compound  space group  case  theory  remark  result
Mn<sub>2</sub>CoSn  F-43m, cubic  -  HSE06  doubtful: the run may have ended in a false, metastable or unconverged electronic or spin state  D(E) averaged from about 0.4 eV below to about 0.4 eV above E<sub>F</sub> 0.381 states/eV per atom; degree of spin polarisation around E<sub>F</sub> -26.60 %; maximum local spin moment 4.004 μB
ordered IrGa<sub>0.2</sub>Al<sub>0.8</sub>  P4/mmm, tetragonal  neutral Ga-on-Al antisite defect (site 2 of 2), supercell of 40 atoms  r2SCAN+D3(BJ)-ATM  -  D(E) averaged from about 0.4 eV below to about 0.4 eV above E<sub>F</sub> 0.358 states/eV per atom
Mg6CuGa2  P-62m  neutral Ga-on-Mg antisite (12-fold site), 27-atom cell  r²SCAN  -  D(E) averaged from about 0.4 eV below to about 0.4 eV above E<sub>F</sub> 0.358 states/eV per atom
Ta<sub>8</sub>HfVB<sub>12</sub>  C2/m, monoclinic  -  OFR2  -  D(E) averaged from about 0.4 eV below to about 0.4 eV above E<sub>F</sub> 0.260 states/eV per atom
Y<sub>2</sub>SiS  I4<sub>1</sub>/amd, tetragonal  -  r2SCAN+D3(BJ)  -  D(E) averaged from about 0.4 eV below to about 0.4 eV above E<sub>F</sub> 0.218 states/eV per atom
VRuNiGa  I-4m2  Mn substituting for Ni, 1 in 8  vdW-DF3-opt1  -  D(E) averaged from about 0.4 eV below to about 0.4 eV above E<sub>F</sub> 0.745 states/eV per atom
Zr6RuTe2  P31m  Br substituting for Te, 1 in 6  HSEsol  -  D(E) averaged from about 0.4 eV below to about 0.4 eV above E<sub>F</sub> 0.545 states/eV per atom
A15 V3Au  Pm-3n  Y substituting for Au, 1 in 8  vdW-DF-C09  -  D(E) averaged from about 0.4 eV below to about 0.4 eV above E<sub>F</sub> 1.377 states/eV per atom
VMo<sub>2</sub>TaS<sub>8</sub>  Pmm2, orthorhombic  substitutional Cr impurity at the Mo site (site 2 of 2), site fraction 1/4  LDA  -  D(E) averaged from about 0.4 eV below to about 0.4 eV above E<sub>F</sub> 0.562 states/eV per atom; net spin magnetization integrated over the cell 0.001 μB; maximum local spin moment 0.001 μB
L10 NiFe  -  substitutional Pd impurity at the Fe site, x_Pd = 12.5%  r²SCAN  -  D(E) averaged from about 0.4 eV below to about 0.4 eV above E<sub>F</sub> 0.597 states/eV per atom; degree of spin polarisation around E<sub>F</sub> -57.46 %; net spin magnetization integrated over the cell 26.57 μB; maximum local spin moment 3.162 μB
Pd<sub>2</sub>Ni<sub>3</sub>PtSi<sub>4</sub>  Amm2, orthorhombic  -  PBEsol  -  D(E) averaged from about 0.4 eV below to about 0.4 eV above E<sub>F</sub> 0.191 states/eV per atom; arithmetic mean of the Voigt and Reuss shear moduli 59.50 GPa; VRH Young's modulus 162.8 GPa; highest zone-center phonon frequency of the computed cell 427.3 cm-1; energy of mixing ΔE<sub>mix</sub> (reference states: PdNi<sub>2</sub>Si<sub>2</sub> and PdPt<sub>2</sub>Si<sub>2</sub>, both in space group P4/mbm) 18.99 meV atom⁻¹; ν<sub>VRH</sub> 0.368
L12 Ni3Sn  Pm-3m  Ti substituting for Sn, 12.5% Ti  MGGAC  -  D(E) averaged from about 0.4 eV below to about 0.4 eV above E<sub>F</sub> 0.726 states/eV per atom
AgTeF<sub>6</sub>  Fm-3m, cubic  neutral interstitial F, supercell of 32 atoms  r2SCAN+SOC  -  D(E) averaged from about 0.4 eV below to about 0.4 eV above E<sub>F</sub> 0.380 states/eV per atom
SrLaAg2Ge2  P-3m1  -  PBEsol  -  D(E) averaged from about 0.4 eV below to about 0.4 eV above E<sub>F</sub> 0.635 states/eV per atom
ordered ZrSb<sub>0.5</sub>As<sub>0.25</sub>P<sub>0.25</sub>  P-3m1, trigonal  neutral vacant Zr site (3-fold site), supercell of 32 atoms  PBEsol  -  D(E) averaged from about 0.4 eV below to about 0.4 eV above E<sub>F</sub> 0.467 states/eV per atom
PtPd<sub>3</sub>Ni<sub>4</sub>Si<sub>8</sub>  Pm, monoclinic  neutral vacant Si site (site 5 of 6), supercell of 32 atoms  HSE06  -  D(E) averaged from about 0.4 eV below to about 0.4 eV above E<sub>F</sub> 0.193 states/eV per atom